DFT results

HfSnPt2S8 [P2/m, No. 10], +2% biaxial strain in the (001) plane, other dimensions held by LDA → electronic DOS in a window of about ±0.4 eV centered on the Fermi energy 0.232 states/eV per atom
NiFe [P4_2/mmc, No. 131], started as Pmmm by PBEsol → calculated electronic band gap 0.0 eV
NbCo2 [P63/mmc], +1.6% biaxial strain in the (0001) plane by optB88-vdW → net magnetic moment μ 0.2 μ_B/atom
Pt4S5Te3 [Pm, No. 6], +4.5% shear strain between [100] and [010] by MS0 → electronic DOS in a window of about ±0.4 eV centered on the Fermi energy 0.224 states/eV per atom